Calculated properties

The B_Si-P_Si associate in alpha-quartz silicon(IV) oxide (charge +1, spin 1/2, about C1 symmetry, nucleus: O with 1 B at 1.39 Å and 1 Si at 1.61 Å, 2.45 Å from the atom with the most spin) was studied in PBEsol on HSE06 geometries, where its isotropic ¹⁷O hyperfine constant A_iso equals -1.74 MHz, its ¹⁷O dipolar hyperfine coupling T (A∥ = a_iso + 2T) equals -10.6 MHz, its ¹⁷O nuclear quadrupole coupling e²Qq/h equals -5.77 MHz and its atomic spin population (Voronoi partitioning) equals 0.066 electrons. The reaction ZnCl2* + PMe3(g) → ZnCl2(PMe3)* at a top Zn atom (originally bonded to 3 O) on bare wurtzite ZnO(10-10) (1.34 nm² cell) was studied in ωB97M-V//r2SCAN+rVV10 (remark: not checked against measurements; a state may be metastable), where its reaction energy for uptake of the ligand equals -1.34 eV. a freestanding (110)-oriented HfO₂ thin film 8 cation layers thick, cut from the ferroelectric orthorhombic Pca2_1 phase (polar axis: c, biaxial strain: +1.5%, adsorbates: none) was studied in r2SCAN+rVV10 (remark: not checked against measurements), where its distance between cation planes 1 and 2, counting inward from the surface (average of top and bottom faces) equals 1.252 angstrom, its distance between cation planes 2 and 3, counting inward from the surface (average of top and bottom faces) equals 2.217 angstrom, its distance between cation planes 3 and 4, counting inward from the surface (average of top and bottom faces) equals 1.446 angstrom and its distance between cation planes 4 and 5, counting inward from the surface (average of top and bottom faces) equals 2.121 angstrom. Zn-doped, O-deficient tetragonal ZrO₂ (P42/nmc) with Zn on 6.25% of cation sites and compensating vacancies on 3.12% of O sites (fully relaxed, single Zr₃₀Zn₂O₆₂ SQS) was studied in LDA (remark: not checked against measurements), where its smallest pseudocubic lattice constant equals 5.031 angstrom, its pseudocubic lattice parameter bpc, with apc ≤ bpc ≤ cpc equals 5.035 angstrom and its longest pseudocubic lattice constant equals 5.096 angstrom. Within HSE06 on r2SCAN+rVV10 geometries, a free-standing Hf₀.₅Zr₀.₅O₂ slab (parent phase: monoclinic P21/c, orientation: (100), cation layers: 6) (Hf/Zr alternating plane by plane, after adsorption of 1 HCl per side per 27 Å² cell) (remark: not checked against measurements) is found to have a surface energy (mean of both faces, relative to the crystal and free HCl at 0 K) of 0.65 J/m2, an energy above the monoclinic bulk (space group P21/c), with HCl referenced to the free molecule at 0 K of 184.9 meV per cation and an integral adsorption energy per HCl, starting from the uncovered film (negative for exothermic uptake) of -1.827 eV. Within r2SCAN, Si₃N₄ (trisilicon tetranitride) (P6₃/m, #176) (structure type: β-Si₃N₄, uniaxial loading ⊥ (0001), zero lateral strain) is found to have a d(Si–N) of the most stretched bond at tensile strain ε = 33% of 2.123 angstrom and a d(Si–N) of the most stretched bond at tensile strain ε = 36% of 2.164 angstrom. the aqueous half-reaction [MoF3(OH)(H2O)2] + H⁺ + e⁻ ⇌ [MoF3(H2O)3] was studied in ωB97M-V/SMD//B3LYP-D4 with no outer waters (remark: this method missed its lab check; the method's mean absolute error on like measurements is 0.49 V), where its standard electrode potential vs SHE equals -0.05 V. Within binary-encounter-Bethe (BEB) theory on Hartree-Fock orbitals with an ωB97M-V threshold, gaseous WI3 (name: tungsten triiodide) (remark: not checked against measurements; Hartree-Fock's electronic state may differ from DFT's) is found to have a total electron impact ionisation cross-section at 50 eV of 20.0 Å², a total electron impact ionisation cross-section at 70 eV of 19.7 Å², a total electron impact ionisation cross-section at 100 eV of 18.2 Å², a total electron impact ionisation cross-section at 200 eV of 13.4 Å², a total electron impact ionisation cross-section at 500 eV of 7.41 Å² and a total electron impact ionisation cross-section at 1000 eV of 4.39 Å². Within r2SCAN+rVV10, Hf₀.₅Zr₀.₅O₂ + 12.5 at.% In + 12.5 at.% Ta (cation basis), orthorhombic Pbca, antipolar (fully relaxed, single Hf₁₂Zr₁₂In₄Ta₄O₆₄ SQS) is found to have a mean net Bader charge of In of 2.04 e, a mean net Bader charge of Hf of 2.73 e, a mean net Bader charge of Zr of 2.69 e, a mean net Bader charge of Ta of 3.04 e and a mean net Bader charge of O of -1.33 e. the gas-phase oxidative addition of H₂O to Rh(CH₂CHCH₂)(CO) to form RhH(CH₂CHCH₂)(OH)(CO) was studied in r2SCAN-D4//ωB97X-D3(BJ) (remark: the same calculation in ωB97M-V missed its lab check on transition metals' reaction enthalpies), where its ΔrH(298 K) equals -14.1 kJ/mol. Within r2SCAN, a Zn atom (neighbours O at 1.93, 2.08, 2.12 and 2.12 Å; H at 1.78 Å; nearest metal In at 3.08 Å; 1.78 Å from the defect) at an O vacancy holding two H (charge 0; as two H on metals; the missing O was bonded to 2 In and 2 Zn; nearest metals Zn at 1.9 Å, In at 2.2 Å, Zn at 2.5 Å, In at 2.5 Å and Zn at 3.0 Å) in amorphous In-Ga-Zn oxide (In:Ga:Zn = 3:1:1) (remark: such values missed their lab check; a learned potential made the glass; the sign means little, as η is near 1) is found to have a ⁶⁷Zn NMR quadrupolar coupling parameter C_Q of 21.0 MHz and an electric-field-gradient (EFG) asymmetry η of 1. the aq. reaction yielding H₂O + Si(OH)₂(OSiH₃)(OP(O)(OH)₂) from H₃PO₄ + Si(OH)₃(OSiH₃) (un-ionized molecules at 1 M in pure water, without explicit solvation) was studied in ωB97M-V/SMD//B3LYP-D4 (remark: checked against only a few measurements), where its free-energy change ΔG from reactants to products at 25 °C equals 7.8 kJ/mol and its electronic reaction energy ΔE equals -14.7 kJ/mol. The C_Al-N_O associate in corundum (aluminium oxide) (charge 0, atom: N with 1 C at 1.29 Å and 3 Al at 1.94 to 2.14 Å, part of the defect) was studied in PBEsol ΔSCF on r2SCAN geometries (remark: such values missed their lab check), where its N 1s core-level shift with respect to N_O in the -1 charge state equals 3.26 eV. An O atom (bonded to 2 Ga and 1 Zn at 1.85 to 2.04 Å) (the higher in coupling of 2 such) in amorphous In-Ga-Zn oxide (In:Ga:Zn = 1:3:2) (defect-free, quenched sample 7) was studied in r2SCAN (remark: such values missed their lab check; a learned potential made the glass), where its ¹⁷O quadrupole coupling constant (C_Q) equals 4.28 MHz and its electric-field-gradient (EFG) asymmetry η equals 0.53. Within LAK on r2SCAN geometries, an In atom (with a share of the trapped electrons; neighbours O at 2.08, 2.13, 2.17 and 2.59 Å; nearest metal In at 2.89 Å; 1.43 Å from the defect) at an O vacancy holding one H (charge -1; as H on metal; the missing O was bonded to 3 In; nearest metals In at 1.4 Å, In at 1.9 Å, In at 2.3 Å, In at 3.1 Å and In at 3.8 Å) in In₂O₃ in the amorphous state (remark: such values missed their lab check, which had only other elements; a learned potential made the glass; metals trap two of the electrons, and in HSE06 such forms are almost never as stable as charge +1) is found to have an indium-115 quadrupolar coupling C_Q of 247 MHz and an electric-field-gradient (EFG) asymmetry η of 0.76. The (111) coherent twin boundary in Si (elemental silicon) (Fd3̄m, #227) (at an electron carrier density ne of 10×10^20 cm^-3) was studied in HSE06 on r2SCAN geometries (remark: not checked against measurements; the cell has little or no gap), where its planar fault energy equals 30.8 mJ/m².